| Compound | Symmetry | Case | Theory | Calculated band gap [eV] |
|---|---|---|---|---|
| Ag3AuCd2O8 | P-1 | - | evGW0@r2SCAN | 2.20 |
| PbLa₃N₂ | I4/mmm | - | revTPSS | 0.00 |
| NS₃F | Pc | - | r2SCAN+D3(BJ) | 2.07 |
| CoIr₂MgC | P4/mmm | - | HSE | 0.00 |
| BeNaKGeI₆ | R3 | - | revM06 | 5.29 |
| GdKTe₂ | R3̄m | - | CAM-B3LYP | 4.44 |
| HfAg₂Rb₂Se₄ | C222 | - | revTPSS | 1.74 |
| barium nickel trioxide | P6₃mc | +1% equibiaxial strain in (101̄0) | DD-PBE0 | 2.92 |